DFT results

With r2SCAN+rVV10, we obtain for the reaction Al-O + HF → Al-F + H-O of one molecule with one Al-O bond in Al2O3 glass (encounter complex before reaction at one 1.85 Å bond selected for a low-lying TS, attacked Al centre with 5 O ligands, departing O linked to 3 Al at 92° and 145° to that bond) (remark: a learned potential made the glass) a net charge on the attacked Al by Bader partitioning of 2.51 e, a Bader charge of the leaving oxygen of -1.61 e, a Bader charge on the F atom of the molecule of -0.82 e and a Bader charge on the transferred H atom of 0.70 e.